Computed values

DFT (PBEsol) predicts that Ga-substituted polar orthorhombic Hf₀.₅Zr₀.₅O₂ with Ga on 6.25% of cation sites and 1.56% of the O sites vacant to compensate it (single-domain (111) epitaxial film at +2% in-plane biaxial strain, single Hf₁₅Zr₁₅Ga₂O₆₃ SQS, 1 ∥ long axis, 3 ∥ polarization defined relative to the fluorite phase) (remark: not checked against measurements) has a piezoelectric constant e31 of -2.64 C/m², a piezoelectric constant e32 of -2.04 C/m², a piezoelectric constant e15 of -0.45 C/m² and a piezoelectric constant e24 of 0.81 C/m².

r2SCAN meta-GGA predicts that (Li, Ta)-codoped w-AlN with Li on 16.7% and Ta on 16.7% of cation sites (single-domain, fully relaxed Al₃₂Li₈Ta₈N₄₈ supercell, one special quasi-random structure) (remark: not checked against measurements) has a piezoelectric constant e31 of -0.44 C/m², a piezoelectric constant e15 of -0.09 C/m² and a piezoelectric constant e31,f of a clamped film of -2.47 C/m².

r2SCAN meta-GGA gives wurtzite AlN with Sc on 41.7% of the cation sites ((0001) film at +1% biaxial strain, one quasi-random Al28Sc20N48 cell, single domain) (remark: not checked against measurements) a piezoelectric constant e31 of -0.76 C/m², a piezoelectric constant e15 of -0.14 C/m² and a piezoelectric constant e31,f of a clamped film of -3.63 C/m².

r²SCAN+rVV10 predicts that polar orthorhombic (Pca21) ZrO2 with Al on 6.25% of the cation sites and compensating vacancies on 1.56% of the O sites ((111) film at +2% biaxial strain, one quasi-random Zr30Al2O63 cell, single domain, axis 1 the long one and 3 along the polarization as counted from fluorite) (remark: not checked against measurements; the polar phase is strongly distorted) has a piezoelectric constant e31 of -2.24 C/m², a piezoelectric constant e32 of -2.24 C/m², a piezoelectric constant e15 of -0.38 C/m² and a piezoelectric constant e24 of 0.99 C/m².

DFT-LDA predicts that polar orthorhombic (Pca21) Hf0.5Zr0.5O2 with Sm on 12.5% of the cation sites and compensating vacancies on 3.12% of the O sites (stress-free, one quasi-random Hf14Zr14Sm4O62 cell, single domain, axis 1 the long one and 3 along the polarization as counted from fluorite) (remark: not checked against measurements; the polar phase is strongly distorted) has a piezoelectric constant e31 of 1.21 C/m², a piezoelectric constant e32 of -0.35 C/m², a piezoelectric constant e15 of 0.34 C/m² and a piezoelectric constant e24 of 1.16 C/m².

DFT-LDA predicts that Sc-substituted polar orthorhombic Hf₀.₅Zr₀.₅O₂ with Sc on 6.25% of cation sites and 1.56% of the O sites vacant to compensate it (single-domain (001) epitaxial film at -3% in-plane biaxial strain, single Hf₁₅Zr₁₅Sc₂O₆₃ SQS, 1 ∥ long axis, 3 ∥ polarization defined relative to the fluorite phase) (remark: not checked against measurements) has a piezoelectric constant e31 of 0.00 C/m², a piezoelectric constant e32 of -1.76 C/m², a piezoelectric constant e15 of 0.14 C/m² and a piezoelectric constant e24 of 1.00 C/m².

DFT-LDA predicts that B-doped wurtzite AlN with B on 16.7% of cation sites ((0001) film, -2% biaxial strain, one Al₄₀B₈N₄₈ SQS, single-domain) (remark: not checked against measurements; linear only in small strains) has a piezoelectric constant e31 of -0.70 C/m², a piezoelectric constant e15 of -0.44 C/m² and a piezoelectric constant e31,f of a clamped film of -0.93 C/m².

DFT (PBEsol) predicts that Al,Nb-codoped polar orthorhombic Hf₀.₅Zr₀.₅O₂ (Pca2₁) with 12.5% Al and 12.5% Nb on the cation sites (zero stress, single Hf₁₂Zr₁₂Al₄Nb₄O₆₄ SQS, single domain, axis 1 ∥ long axis, axis 3 ∥ P (fluorite reference)) (remark: not checked against measurements) has a piezoelectric constant e31 of -3.28 C/m², a piezoelectric constant e32 of -2.09 C/m², a piezoelectric constant e15 of -0.57 C/m² and a piezoelectric constant e24 of 0.59 C/m².

DFT (PBEsol) predicts that polar orthorhombic (Pca21) ZrO₂ with Ce on 6.25% of the cation sites (single-domain (001) epitaxial film at -3% in-plane biaxial strain, single Zr₃₀Ce₂O₆₄ SQS, 1 ∥ long axis, 3 ∥ polarization defined relative to the fluorite phase) (remark: not checked against measurements) has a piezoelectric constant e31 of -0.44 C/m², a piezoelectric constant e32 of -2.03 C/m², a piezoelectric constant e15 of 0.07 C/m² and a piezoelectric constant e24 of 0.98 C/m².

DFT-LDA gives Mg-substituted polar orthorhombic HfO₂ with Mg on 3.12% of cation sites and 1.56% of the O sites vacant to compensate it (single-domain (111) epitaxial film at +3% in-plane biaxial strain, single Hf₃₁MgO₆₃ SQS, 1 ∥ long axis, 3 ∥ polarization defined relative to the fluorite phase) (remark: not checked against measurements) a piezoelectric constant e31 of -1.77 C/m², a piezoelectric constant e32 of -1.55 C/m², a piezoelectric constant e15 of -0.24 C/m² and a piezoelectric constant e24 of 1.01 C/m².

DFT (PBEsol) predicts that Ga,Ta-codoped polar orthorhombic ZrO₂ (Pca2₁) with 12.5% Ga and 12.5% Ta on the cation sites (zero stress, single Zr₂₄Ga₄Ta₄O₆₄ SQS, single domain, axis 1 ∥ long axis, axis 3 ∥ P (fluorite reference)) (remark: not checked against measurements; linear only in small strains) has a piezoelectric constant e31 of -3.62 C/m², a piezoelectric constant e32 of -2.93 C/m², a piezoelectric constant e15 of -0.50 C/m² and a piezoelectric constant e24 of 0.95 C/m².

DFT (PBEsol) gives Sc-substituted polar orthorhombic Hf₀.₅Zr₀.₅O₂ with Sc on 12.5% of cation sites and 3.12% of the O sites vacant to compensate it (single-domain (111) epitaxial film at 0% in-plane biaxial strain, single Hf₁₄Zr₁₄Sc₄O₆₂ SQS, 1 ∥ long axis, 3 ∥ polarization defined relative to the fluorite phase) (remark: not checked against measurements) a piezoelectric constant e31 of 0.71 C/m², a piezoelectric constant e32 of -1.24 C/m², a piezoelectric constant e15 of 0.08 C/m² and a piezoelectric constant e24 of 0.84 C/m².

r2SCAN meta-GGA predicts that charge-compensated Gd/Ge co-doped polar orthorhombic ZrO₂ (Pca2_1) with Gd on 6.25% and Ge on 3.12% of cation sites and vacancies on 1.56% of O sites (zero stress, single Zr₂₉Gd₂GeO₆₃ SQS, single domain, axis 1 ∥ long axis, axis 3 ∥ P (fluorite reference)) (remark: not checked against measurements) has a piezoelectric constant e31 of -1.01 C/m², a piezoelectric constant e32 of -1.51 C/m², a piezoelectric constant e15 of 0.04 C/m² and a piezoelectric constant e24 of 0.84 C/m².

DFT-LDA gives B-doped wurtzite GaN with B on 12.5% of cation sites (single-domain, fully relaxed Ga₄₂B₆N₄₈ supercell, one special quasi-random structure) (remark: not checked against measurements) a piezoelectric constant e31 of -0.38 C/m², a piezoelectric constant e15 of -0.25 C/m² and a piezoelectric constant e31,f of a clamped film of -0.52 C/m².

DFT-LDA predicts that V/N co-substituted polar orthorhombic Hf₀.₅Zr₀.₅O₂, V at 6.25% of the cation sublattice and N at 3.12% of the anion sublattice (zero stress, single Hf₁₅Zr₁₅V₂O₆₂N₂ SQS, single domain, axis 1 ∥ long axis, axis 3 ∥ P (fluorite reference)) (remark: not checked against measurements) has a piezoelectric constant e31 of -4.46 C/m², a piezoelectric constant e32 of -3.38 C/m², a piezoelectric constant e15 of -0.91 C/m² and a piezoelectric constant e24 of 0.31 C/m².

DFT-LDA predicts that polar orthorhombic (Pca21) Hf0.75Zr0.25O2 with La on 12.5% of the cation sites and compensating vacancies on 3.12% of the O sites (stress-free, one quasi-random Hf21Zr7La4O62 cell, single domain, axis 1 the long one and 3 along the polarization as counted from fluorite) (remark: not checked against measurements) has a piezoelectric constant e31 of -0.68 C/m², a piezoelectric constant e32 of -1.53 C/m², a piezoelectric constant e15 of 0.19 C/m² and a piezoelectric constant e24 of 0.54 C/m².